Computed values

We ran PET-MAD on the (100) facet of antiperovskite Ni$_3$ZnN and found that its NH$_3$ dissociation TS energy from a machine-learning potential on structures it optimized is 0.19 eV, its machine learning force field (MLFF) energy of nondissociative NH$_3$ adsorption at MLFF-relaxed geometries is -1.22 eV and its machine-learned force field (MLFF) energy of side-by-side NH$_3$ dissociation products at MLFF-optimized geometries is -1.13 eV.

We ran PET-MAD on the (210) facet of orthorhombic ZrNiP [Pnma, no. 62] and found that its NH$_3$ dissociation TS energy from a machine-learning potential on structures it optimized is -0.24 eV, its machine learning force field (MLFF) energy of nondissociative NH$_3$ adsorption at MLFF-relaxed geometries is -1.34 eV and its machine-learned force field (MLFF) energy of side-by-side NH$_3$ dissociation products at MLFF-optimized geometries is -1.62 eV.

When the (110) surface of NaLi2Au2 [P4/mbm] is calculated with PET-MAD, the NH$_3$ dissociation TS energy from a machine-learning potential on structures it optimized is 0.68 eV, the machine learning force field (MLFF) energy of nondissociative NH$_3$ adsorption at MLFF-relaxed geometries is -0.54 eV and the machine-learned force field (MLFF) energy of side-by-side NH$_3$ dissociation products at MLFF-optimized geometries is -1.12 eV.

When the (001) facet of tetragonal ZrTiAs [I4/mmm, no. 139] is calculated with PET-MAD, the NH$_3$ dissociation TS energy from a machine-learning potential on structures it optimized is 0.19 eV, the machine learning force field (MLFF) energy of nondissociative NH$_3$ adsorption at MLFF-relaxed geometries is -0.87 eV and the machine-learned force field (MLFF) energy of side-by-side NH$_3$ dissociation products at MLFF-optimized geometries is -1.82 eV.